Calculated properties

columbite-type tin dioxide, Ca$_\text{Sn}$, 1 out of 8
functional: PBEsol
substitution energy: 1.6 eV

iridium (space group R-3m, no. 166), (0001) surface, t$_{film}$ = 13.3 Å
functional: HISS
theoretical energy band gap: 0.0 eV
experiment: bulk Ir (phase not stated): band gap = 0 eV (metallic, no gap)

Mn (space group Cmcm), (010) surface, 13.7 Å film
functional: BEEF-vdW
WF: 4.8 eV
experiment: Mn (bcc): work function = 4.1 eV

Bi2In2GaSbSe9 (space group Cm)
functional: PET-OMat-S+D3(BJ) (machine-learned potential)
remark: doubtful: the cell and its end members may not have kept one structure
mixing enthalpy with respect to C2/m Bi$_{2}$In$_{2}$Sb$_{2}$Se$_{9}$ and C2/m Bi$_{2}$In$_{2}$Ga$_{2}$Se$_{9}$: -1.812 meV/atom

HfVS$_{4}$ (hafnium vanadium sulfide) (space group P-3m1, no. 164), Bi$_\text{Hf}$, 1 out of 6
functional: r2SCAN+D3(BJ)
unit-cell parameter a: 3.506 Å
cell length c: 22.75 Å
doped-site bond distance d$_{avg}$, averaged over the 6 nearest neighbours: 2.681 Å
relative change in volume per atom: 1.763 %

Cs$_{2}$NaIrCl$_{6}$ (cesium sodium iridium chloride) (space group P-3m1, no. 164), O$_\text{Cl}$, 1 out of 18
functional: PBEsol
net spin magnetization integrated over the cell: 1 μB
highest spin magnetic moment among all atomic sites: 0.428 μB

intermetallic MnNiCu$_{2}$ (space group I-4m2, no. 119), (100) surface, t$_{film}$ = 3.6 Å
functional: HSE06
magnetic moment: 1.3 μ_B/atom

Co2PtCu2 (space group Immm), (110) surface, 8.4 Å film
functional: r²SCAN
average nearest-neighbor distance ⟨d$_{NN}$⟩: 2.480 Å
slab thickness d between the centres of the outermost atoms: 6.490 Å
smallest interatomic separation: 2.437 Å

Cu3Au-type CrPt$_{3}$, (311) surface, t$_{film}$ = 7.0 Å
functional: PBEsol
average nearest-neighbor distance ⟨d$_{NN}$⟩: 2.582 Å
slab thickness d between the centres of the outermost atoms: 5.639 Å
smallest interatomic separation: 2.492 Å

intermetallic AgIn (space group P2$_{1}$/m, no. 11), (100) surface, t$_{film}$ = 13.0 Å
functional: PBEsol
average nearest-neighbor distance ⟨d$_{NN}$⟩: 2.787 Å
slab thickness d between the centres of the outermost atoms: 10.96 Å
smallest interatomic separation: 2.760 Å

HfZr2NbN4 (space group I-4m2)
functional: r²SCAN
density of states within about 0.4 eV of the Fermi energy: 0.384 states/eV per atom

SnGe15 (space group R3m), neutral Ge vacancy (site 14 of 15), 48-atom cell, Sn-rich
functional: PBEsol
remark: doubtful
formation enthalpy: 2.3 eV

As1 Se2 (space group C2, no. 5), nanosheet, number of layers: 2
functional: r²SCAN
remark: doubtful
VBM depth below vacuum: 5.4 eV

Cl17 P1 W6 (space group Imm2, no. 44), neutral V$_\text{Cl}$ (site 2 of 8), 24-atom simulation cell
functional: HISS
theoretical width of the largest electronic gap close to E$_{F}$: 0.686 eV
theoretical electronic gap between occupied and empty levels: 0.686 eV
net spin magnetization integrated over the cell: 3 μB
highest spin magnetic moment among all atomic sites: 0.655 μB

HfNi$_{6}$Si$_{6}$ (hafnium nickel silicide) (space group P6/mmm, no. 191)
functional: SOGGA
remark: doubtful: it includes the strain energy of another functional's geometry
formation energy per atom: -0.7 eV/atom

V$_{6}$IrGe (vanadium iridium germanide) (space group Pm-3, no. 200), Al$_\text{Ge}$, 1 out of 4
functional: r2SCAN+SOC
density of states within about 0.4 eV of the Fermi energy: 0.921 states/eV per atom